Computed values

| formula | case | functional | remark | forward activation barrier from the adsorbed reactant [eV] |
|---|---|---|---|---|
| reaction AlCl3* → AlCl2* + Cl* on Al-terminated θ-CuAl2(001) precovered with 3.8 (Cp) per nm² | supercell area of 1.83 nm² | optB88-vdW//rev-vdW-DF2 | the same calculation in rev-vdW-DF2 missed its lab check on clean surfaces' barriers; the surface itself rearranges; the layer rearranges into a higher form than its reference, and a lower one may exist; the search may have missed a lower arrangement of the layer; only an estimate, as no saddle converged | 1.48 |
| the reaction SiH2Cl2* → SiH2Cl* + Cl* on Co/Si-terminated CoSi(100) precovered with 0.6 iPr-dad per nm² | 1.56 nm² cell, iPr-dad: 1,4-diisopropyl-1,4-diazabutadiene | rev-vdW-DF2 | this method missed its lab check on clean surfaces' barriers; an adsorbed state may be short-lived; the barrier may be far too high, as the path may not begin at the reactant's lowest pose | 0.48 |